1. TiMoS4 (P-6m2), at 6 GPa: rev-vdW-DF2 mean atomic volume 16.7 Å3/atom
2. cubic double perovskite Ba2MgOsO6, under an applied pressure of 3 GPa: LDA total magnetic moment per atom 0.00 μB per atom
3. cubic MgNiCr4O8 (F-43m, No. 216): GGA-PBE (remark: doubtful) total magnetic moment per atom 0.71 μB per atom
4. rhombohedral VZrCN (R3m, No. 160): r²SCAN formation energy -1.14 eV atom⁻¹